FePtSi in P63/mmc by PBEsol -> energy of formation -0.41 eV/atom
In3Al4As4P3 in R3m by r²SCAN -> energy of formation -0.51 eV/atom
Ti3NbMn4 in C2/m by PET-OMat-S (machine-learned potential) -> energy of formation -0.26 eV/atom
Hg4Sn4PNAs6 in P1 by BEEF-vdW (remark: doubtful: it includes the strain energy of another functional's geometry) -> energy of formation 0.20 eV/atom
Li3LaAs2 in P-3m1 by r2SCAN+D3(BJ) -> energy of formation -1.21 eV/atom
Pd3AgSn2Sb6 in R-3 by BEEF-vdW -> energy of formation -0.15 eV/atom
Cs4CdIn2Cl12 in R-3m by HSE06 -> energy of formation -1.64 eV/atom
Ni4CuAgIn6 in P2/m by r²SCAN -> energy of formation -0.14 eV/atom
ZrMoSe4 in Cm by PBEsol (remark: doubtful: it includes the strain energy of another functional's geometry) -> energy of formation -0.87 eV/atom
Rh10TiGe5 in Pm by PET-OMAD-S (machine-learned potential) -> energy of formation -0.60 eV/atom
Co3Cu5 in P4mm by r²SCAN -> energy of formation 0.08 eV/atom
Ba2AlNbO6 (barium aluminum niobate) in Fm-3m by mBEEF (remark: doubtful: it includes the strain energy of another functional's geometry) -> energy of formation -3.22 eV/atom
SrY3Mg4 in P4/mmm by r²SCAN -> energy of formation -0.07 eV/atom
Ti4Ni4GeSi3 in Pm by PBEsol -> energy of formation -0.87 eV/atom
SrAu3Ni2 in P6/mmm by MS1 -> energy of formation -0.32 eV/atom
V3BC3 in Imm2 by PBEsol -> energy of formation -0.11 eV/atom
PbGeSe2 in R-3m by r²SCAN -> energy of formation -0.38 eV/atom
KBa2O6I in R-3 by WC -> energy of formation -1.85 eV/atom
Rh2CoAl3 in P4/mmm by r²SCAN (remark: doubtful: it includes the strain energy of another functional's geometry) -> energy of formation -0.94 eV/atom
CrS2 (chromium disulfide) in I-42d by rev-vdW-DF2 -> energy of formation -0.45 eV/atom
Ga6S2OSe6 in Imm2 by PBEsol -> energy of formation -0.70 eV/atom
Nb3TiSi2Sn2 in P-3m1, P-3m1 order with 20% unlike pairs by r²SCAN -> energy of formation -0.28 eV/atom
BaIr2B2 in I4/mmm by MS-PBEl -> energy of formation -0.44 eV/atom
Pb4SSe2Te in F222 by LDA (remark: doubtful: it includes the strain energy of another functional's geometry) -> energy of formation -0.44 eV/atom